Simulation summary

| Compound | Space group | Case | Theory | Remark | Result |
|---|---|---|---|---|---|
| 4H-silicon carbide | - | F–Cl complex (F(i)–Cl(C)), on the quasi-cubic site of C, net spin 0 μB at charge +2 and 1 μB at charge +1 | HSE06 | such values missed their lab check | lattice relaxation energy in charge state +2, starting from the relaxed structure of charge state +1 0.64 eV; Huang-Rhys parameter for charge state +2, from the relaxed geometry of charge state +1 13; ħΩ (charge +2, +2/+1 configuration coordinate) 47 meV; lattice relaxation energy in charge state +1, starting from the relaxed structure of charge state +2 0.34 eV; Huang-Rhys parameter for charge state +1, from the relaxed geometry of charge state +2 7.2; ħΩ (charge +1, +2/+1 configuration coordinate) 38 meV |
| monoclinic hafnia | P2_1/c, #14 | vacancy–Ba complex (Vac(O)–Ba(Hf)), on the O site with 3 Hf neighbours at a mean 2.08 Å, net spin 0 μB at charge -2 and 1 μB at charge -3 | DD-r2SCAN | a lower electronic state was found; such values missed their lab check | lattice relaxation energy in charge state -2, starting from the relaxed structure of charge state -3 0.87 eV; Huang-Rhys parameter for charge state -2, from the relaxed geometry of charge state -3 22; ħΩ (charge -2, -2/-3 configuration coordinate) 32 meV; lattice relaxation energy in charge state -3, starting from the relaxed structure of charge state -2 0.79 eV; Huang-Rhys parameter for charge state -3, from the relaxed geometry of charge state -2 20; ħΩ (charge -3, -2/-3 configuration coordinate) 31 meV |
| rutile tin dioxide | P4_2/mnm, #136 | Ca substituting for Sn (Ca(Sn)), net spin 1 μB at charge -1 and 0 μB at charge -2 | DD-r2SCAN | such values missed their lab check | lattice relaxation energy in charge state -1, starting from the relaxed structure of charge state -2 1.13 eV; Huang-Rhys parameter for charge state -1, from the relaxed geometry of charge state -2 34; ħΩ (charge -1, -1/-2 configuration coordinate) 28 meV; lattice relaxation energy in charge state -2, starting from the relaxed structure of charge state -1 1.36 eV; Huang-Rhys parameter for charge state -2, from the relaxed geometry of charge state -1 37; ħΩ (charge -2, -1/-2 configuration coordinate) 32 meV |
| Ge4Se3S | P-1, #2 | Ti substituting for Ge (Ti(Ge)), an ordered alloy, on the 2i site with 1 S + 2 Se neighbours at a mean 2.53 Å | r2SCAN+rVV10 with HSE06 band edges | unreliable, as a larger cell changes the relaxation energy greatly; this method missed its lab check on levels | dFC (electron capture, initial charge state +1) 0.20 eV; average vibrational quantum for electron capture by a centre of charge +1 21 meV |
| bromellite (beryllium oxide) | - | O vacancy defect (Vac(O)), net spin 0 μB at charge -2 and 1 μB at charge -3 | r²SCAN | a lower electronic state was found; one charge is never the lowest (negative U); such values missed their lab check | lattice relaxation energy in charge state -2, starting from the relaxed structure of charge state -3 2.21 eV; lattice relaxation energy in charge state -3, starting from the relaxed structure of charge state -2 1.35 eV |
| monoclinic ZrO2 | P21/c | Be on Zr's site, net spin 0 μB at charge 0 and 1 μB at charge -1, in a metastable form at charge -1 | HSE06 | it has rearranged away from the named sites; the same atoms are lower as another defect; one charge is never the lowest (negative U); from an extrapolated curve; such values missed their lab check | lattice relaxation energy in charge state 0, starting from the relaxed structure of charge state -1 3.00 eV; lattice relaxation energy in charge state -1, starting from the relaxed structure of charge state 0 3.95 eV |
| beta-gallium(III) oxide | - | vacancy–F complex (Vac(Ga)–F(O)), on the Ga site with 4 O neighbours at a mean 1.84 Å and the O site with 3 Ga neighbours at a mean 1.91 Å, net spin 2 μB at charge 0 and 1 μB at charge -1 | DD-r2SCAN | such values missed their lab check | lattice relaxation energy in charge state 0, starting from the relaxed structure of charge state -1 1.24 eV; Huang-Rhys parameter for charge state 0, from the relaxed geometry of charge state -1 29; ħΩ (charge 0, 0/-1 configuration coordinate) 37 meV; lattice relaxation energy in charge state -1, starting from the relaxed structure of charge state 0 1.64 eV; Huang-Rhys parameter for charge state -1, from the relaxed geometry of charge state 0 38; ħΩ (charge -1, 0/-1 configuration coordinate) 39 meV |
| rutile TiO2 | P42/mnm | Tc on Ti's site, net spin 2 μB at charge +1 and 3 μB at charge 0 | HSE06 | depends on the cell's size; such values missed their lab check | lattice relaxation energy in charge state +1, starting from the relaxed structure of charge state 0 0.87 eV; Huang-Rhys parameter for charge state +1, from the relaxed geometry of charge state 0 27; ħΩ (charge +1, +1/0 configuration coordinate) 25 meV; lattice relaxation energy in charge state 0, starting from the relaxed structure of charge state +1 1.00 eV; Huang-Rhys parameter for charge state 0, from the relaxed geometry of charge state +1 32; ħΩ (charge 0, +1/0 configuration coordinate) 25 meV |
| zinc-blende SiGe | - | vacancy–P complex (Vac(Si)–P(Ge)), an ordered alloy, net spin 0 μB at charge +1 and 1 μB at charge 0 | HISS | such values missed their lab check | lattice relaxation energy in charge state +1, starting from the relaxed structure of charge state 0 0.17 eV; Huang-Rhys parameter for charge state +1, from the relaxed geometry of charge state 0 13; ħΩ (charge +1, +1/0 configuration coordinate) 13 meV; lattice relaxation energy in charge state 0, starting from the relaxed structure of charge state +1 0.14 eV; Huang-Rhys parameter for charge state 0, from the relaxed geometry of charge state +1 10; ħΩ (charge 0, +1/0 configuration coordinate) 13 meV |
| zinc-blende ZnS | F-43m, #216 | Zn vacancy defect (Vac(Zn)), net spin 1 μB at charge +1 and 0 μB at charge 0 | DD-r2SCAN | from an extrapolated curve; such values missed their lab check | lattice relaxation energy in charge state +1, starting from the relaxed structure of charge state 0 0.35 eV; Huang-Rhys parameter for charge state +1, from the relaxed geometry of charge state 0 19 |
| c-indium(III) oxide | - | O–H complex (O(i)–H(i)), net spin 0 μB at charge +1 and 1 μB at charge 0, in a metastable form at charge +1 | HISS | a lower electronic state was found; one charge is never the lowest (negative U); such values missed their lab check | lattice relaxation energy in charge state +1, starting from the relaxed structure of charge state 0 3.33 eV |
| HZO (HfZrO4) | Pc, #7 | C substituting for O (C(O)), on the O site with 2 Hf + 2 Zr neighbours at a mean 2.19 Å, net spin 0 μB at charge +4 and 1 μB at charge +3, in a metastable form at charge +4 | HISS | it has rearranged away from the named sites; such values missed their lab check | lattice relaxation energy in charge state +4, starting from the relaxed structure of charge state +3 1.60 eV; Huang-Rhys parameter for charge state +4, from the relaxed geometry of charge state +3 45; ħΩ (charge +4, +4/+3 configuration coordinate) 32 meV; lattice relaxation energy in charge state +3, starting from the relaxed structure of charge state +4 1.66 eV; Huang-Rhys parameter for charge state +3, from the relaxed geometry of charge state +4 40; ħΩ (charge +3, +4/+3 configuration coordinate) 38 meV |